Within LDA on rescaled PBEsol geometries, the B step (close-packed, with a triangular microfacet) on the Ti-ended (111) surface of TiN [Fm-3m] (unreconstructed, one layer high, from the vicinal (221) surface with terraces 8.6 Å wide, lowest-energy edge termination in PBEsol at midway chemical potentials, whose least coordinated atom is Ti with 3 neighbours, with 0.67 more N atoms per period than the crystal and its terraces would have) (remark: such dipoles came out smaller than the few measured ones) is found to have a dipole moment per step-edge period μ_step (positive for a work function decrease) of 0.379 D.

The open [11-2] step on the (111) surface of cobalt (Co) [Fm-3m] (vicinal model: unreconstructed (132), single-height steps, terrace width = 4.9 Å) was studied in RPBE on rescaled PBEsol geometries (remark: such dipoles came out smaller than the few measured ones), where its dipole moment per step-edge period μ_step (positive for a work function decrease) equals 0.394 D.